Computed values

## Au5Ga2Ge2 (space group C2/m), (110) surface, 10.5 Å film
HSE06 results
work function Φ: 4.49 eV